{"formula": "the first transition state in the aqueous oxidation of the Si-Si bond of Si(OH)3-SiH2BH3⁻ (a cluster model of boron-doped silicon) by peracetic acid", "case": "3 further explicit waters, etchant at 1 mol/L, multistep oxidation; at this point: Si-O forms", "xc": "B3LYP-D4/C-PCM", "interatomic distance r(Si-Si) for the bond to the departing group [angstrom]": 2.350, "magnitude of the imaginary frequency ν‡ [cm-1]": 98, "bond-forming Si–O distance [angstrom]": 2.315, "∠(incoming group···central atom–leaving group) [deg]": 89}
{"formula": "θ-alumina", "sg": "C2/m", "case": "N_O–V_Al pair, charge +4, at a 3-fold site of O, Cs symmetry, local vibrational mode: the 2nd highest of 3", "xc": "RPBE at r2SCAN's lattice", "remark": "its lab check passed, but had no case like this; the structure may be metastable in r2SCAN", "ω_harm (100-site cell, 1 k-point) [cm-1]": 1382}
{"formula": "Mg at the coincidence boundary between Cu (111) and W (110)", "case": "one solute per 1.11 nm² of interface, lattice-matched at 10:8 surface cells with a 5.3° twist, mismatch strain of -0.3% and -2.3% taken up by W", "xc": "RPBE", "remark": "not checked against measurements; an idealized interface, with no sites tried inside the W", "lowest segregation energy, referenced to a substitutional site in bulk Cu (negative values favour segregation) [eV]": -0.16}
{"formula": "ordered ZnSe0.25S0.75", "sg": "P-43m", "case": "point defect F_S, alloy with an ordered atomic arrangement", "xc": "DFT-r2SCAN", "shortest F–Zn separation, defect charge +1 [angstrom]": 2.01, "F off-site displacement, q = +1 [angstrom]": 0.63}
{"formula": "initially bare cubic TaN(100), then modified (added Cl: 5.2 per nm²)", "case": "recoil ejection of Cl from the surface, outermost Cl atom with 1 Cl-Ta bond to the surface, 4.47 eV recoil along the outward surface normal, 0.77 nm² cell, 0 K, single trajectory", "xc": "r2SCAN molecular dynamics", "peak retarding force on the recoiling chlorine atom [eV/Å]": 2.48, "vertical rise Δz of Cl at maximum force [angstrom]": 0.59, "polar ejection angle θ as the Cl clears the surface [deg]": 4, "tangential kinetic energy of the chlorine atom as it breaks free of the surface [eV]": 0.00, "lattice kinetic energy as the departing Cl atom clears the slab [eV]": 0.17, "max. displacement in the slab as the Cl gets clear [angstrom]": 0.11}
{"formula": "Q³ α-cristobalite SiO2(101) surface (4.9 SiOH nm⁻²)", "case": "band of the O-H stretch of OH bonded to Ga (one mode per cell) at the reacting site after the step Ga-O-H* + HfCl4 → Ga-O-HfCl3* + HCl (earlier: GaMe3 binds at O-H and loses Me as CH4, then H2O replaces the grafted group's Me with OH, releasing CH4 (twice)), 1.6 nm² surface cell", "xc": "r2SCAN+rVV10", "remark": "such values missed their lab check in r2SCAN+rVV10; the product may have lower forms", "harmonic wavenumber [cm-1]": 3832, "anharmonic vibrational frequency in the Morse approximation [cm-1]": 3647, "harmonic wavenumber ν̃ of the deuterated analogue (D instead of H) [cm-1]": 2791}
{"formula": "bulk diffusion of Zn in Rh", "xc": "DFT-PBEsol", "remark": "the same calculation in r2SCAN missed its lab check", "total activation energy for diffusion [eV]": 3.82}
{"formula": "ferroelectric LiTaO3", "sg": "R3c", "case": "Fe on Ta's site", "xc": "DFT-HSE06", "shortest Fe–O separation, defect charge 0 [angstrom]": 1.76, "Fe off-site displacement, q = 0 [angstrom]": 0.01, "shortest Fe–O separation, defect charge -2 [angstrom]": 1.94, "Fe off-site displacement, q = -2 [angstrom]": 0.03, "shortest Fe–O separation, defect charge -3 [angstrom]": 2.02, "Fe off-site displacement, q = -3 [angstrom]": 0.04}
{"formula": "reaction N2H4* → 2 NH2* on Ru(10-15) precovered with 2.4 Me-amd per nm²", "case": "1.69 nm² cell, Me-amd: N,N'-dimethylacetamidinate", "xc": "optB88-vdW//rev-vdW-DF2", "remark": "the same calculation in rev-vdW-DF2 missed its lab check on clean surfaces' barriers; any barrier to entering the layer is left out", "E_TS relative to the gas-phase reactant [eV]": -1.15}
{"formula": "NH2/NH-terminated a-Si3N4 (4.3 NH2 nm⁻², 4.3 NH nm⁻²)", "case": "etch step (*N)SiF3 + HF(g) + H2O(g) → *NH + H2O(g) + SiF4(g) (HF breaking the last Si-N back bond, with H2O as the proton's relay; once the site has reacted with 2 HF), Si site with initial Si-F bond lengths of 1.58, 1.58 and 1.58 Å and Si-N of 1.67 Å, cleavage of the 1.67 Å bond, 1.16 nm² surface cell", "xc": "HSE06-D3(BJ)//r2SCAN+rVV10", "remark": "its edge-sharing tetrahedra may be unusually reactive; one patch of a glass that a learned potential made; one site of one small amorphous model; the surface is metastable, as it has a lower form", "computed thin-slab band gap including surface states after the reaction step and removal of any gaseous product [eV]": 4.25, "highest occupied eigenvalue of the reacted slab, referenced to the vacuum level, with no gas-phase products present [eV]": -5.10, "vacuum-referenced energy of the slab's lowest unoccupied state after reaction and desorption of any volatile product [eV]": -0.85}
{"formula": "bare monoclinic HfO2(-111)", "case": "reaction BCl3 → BCl2* + Cl* (dissociative adsorption), cell area 1.31 nm²", "xc": "r2SCAN+rVV10", "remark": "charges from the smooth valence density", "Bader charge on the reacting Hf atom in the transition state [e]": 2.65, "Bader charge on the reacting O atom in the transition state [e]": -1.50, "Bader charge on the reacting B atom in the transition state [e]": 2.13, "Bader charge on the reacting Cl atom in the transition state [e]": -0.65}
{"formula": "interstitial H near the interface of SiO2 on GaN(1-100)", "case": "0.1 Å into the amorphous SiO2 from interface 1, bonded to 1 O at charge +1, bonded to 1 Si at charge -1", "xc": "TASK", "remark": "one site in one model; its depth differs with its charge; the same calculation in HSE06 missed its lab check", "thermodynamic charge transition level ε(+1/-1) referenced to the GaN valence band maximum [eV]": 2.45}
{"formula": "bare rutile GeO2(110)", "case": "ordered monolayer of the sulfonic acid C6H6O3S (R-SO3H → RSO3* + H*, R = phenyl, H* on a surface anion), 2.8 × 10¹⁴ molecules/cm², 1 per cell", "xc": "rev-vdW-DF2", "remark": "this kind of calculation missed its lab check; sensitive to the slab's thickness", "monolayer height, measured from the uncoated surface's highest atom to the molecules' highest atom with H omitted [angstrom]": 4.6}
{"formula": "reaction cyclo[CH2CH2CH2CHCH]* → cyclo[CH2CH2CHCHCH]* + H* on Si-terminated HfSi(210) (axes b < c < a)", "xc": "harmonic transition-state theory on r2SCAN+rVV10//rev-vdW-DF2", "remark": "the same calculation in rev-vdW-DF2 missed its lab check on barriers", "log10 of the forward rate coefficient in s⁻¹ at 200 °C": 4.1, "log10 of the forward rate coefficient in s⁻¹ at 300 °C": 5.5, "log10 of the forward rate coefficient in s⁻¹ at 400 °C": 6.5, "log10 k_b (s⁻¹ per site, unit coverages) at 300 °C": 9.3, "log10 of the probability of reaction per surface impingement from the gas at 300 °C": -2.9}
{"formula": "otherwise H-terminated diamond(001)-(2×1) surface", "case": "reaction H(g) + CH3* → CH4(g) (abstraction by a radical) at a surface C atom, H on an adjacent C, 1.01 nm² surface cell", "xc": "rev-vdW-DF2//r2SCAN+rVV10", "remark": "r2SCAN+rVV10 missed its lab check on barriers", "energy barrier measured from the adsorbed state [eV]": 1.05, "ΔE‡ measured from the infinitely separated reactants [eV]": 1.02, "reverse barrier from the adsorbed products [eV]": 1.99, "overall kinetic barrier for reaction and desorption (largest cumulative climb between any state and a later one) [eV]": 1.05}
{"formula": "a-GaZnO (Ga:Zn = 5:1)", "case": "O atom (bonded to 2 Ga and 1 Zn; 2.45 Å from the defect) at an O vacancy holding one H (charge +1; as H on metal; the missing O was bonded to 2 Ga and 1 Zn; nearest metals Ga at 1.7 Å, Zn at 2.0 Å, Ga at 2.5 Å, Ga at 2.8 Å and Ga at 3.2 Å)", "xc": "HSE06 on r2SCAN geometries", "remark": "such values missed their lab check; a learned potential made the glass", "C_Q(¹⁷O) [MHz]": 6.65}